crystal & symmetry & system & functional & remark & result \\
\hline
monoclinic SrPb₂O₂Cl₂ & C2/m & neutral Pb-site vacancy, 28 atoms per supercell, pure elements as reference & rev-vdW-DF2 & doubtful: it includes the strain energy of another functional's geometry & formation enthalpy 4.62 eV \\
orthorhombic La₇Pt₂Te₂ & Imm2 & Zr atom occupying a La lattice site (3-fold site), 1/21 substitution & r²SCAN & - & substitution energy E_sub 1.61 eV \\
monoclinic Fe₂Pd₃Ni & C2/m & (100) slab, 7.9 Å slab & HSE & - & density of electronic states g(E) within roughly 0.2 eV on either side of the Fermi level 0.247 states/eV per atom; spin polarisation near the Fermi level -21.02 %; largest local spin magnetic moment μ_spin 3.527 μB \\
orthorhombic BaMgSnAs₂ & Cmc2₁ & - & GGA-PBEsol & - & lowest Γ-point phonon frequency excluding acoustic modes (imaginary reported as negative) 56.25 cm-1 \\
monoclinic Cu₈Sn₃ & C2/m & - & HSE & - & V/N 14.8 A^3/atom \\
Cu2CdGeS2Te2 & Fmm2 & O substituting for S, 1 in 8 & r²SCAN & - & lattice parameter along the a axis 8.212 Å; lattice parameter b 8.332 Å; c lattice constant 11.10 Å; ΔV_atom/V_atom -0.916 % \\
tetragonal Fe₂CoPt & I4̄m2 & neutral Fe-on-Pt antisite, 36-atom supercell & GGA-PBEsol & doubtful & net spin magnetic moment per cell 67.67 μB \\
tetragonal Pd₅SnSe & P4/mmm & Mn atom occupying a Sn lattice site, 1/4 substitution & r²SCAN & - & substitution energy E_sub 0.00 eV \\
monoclinic Zr₄Zn₂S & C2/m & (100) slab, 8.9 Å slab & vdW-DF3-opt2 & doubtful: it includes the strain energy of another functional's geometry & γ_surf 1.96 J m⁻² \\
tetragonal Au₂ZnAt₄ & P4̄2m & Hg atom occupying a Zn lattice site, 1/4 substitution & HSE & - & computed largest gap near E_F 0.984 eV; computed electronic gap between occupied and empty levels 0.984 eV \\
Nb2FeB2 & P4/mbm & - & r²SCAN & doubtful & orbital magnetic moment of the most magnetic element 0.054 μB \\
anti-CdI2-type Ti₂O & P3̄m1 & Al atom occupying a Ti lattice site, 1/18 substitution & r²SCAN & - & substitution energy E_sub 0.94 eV \\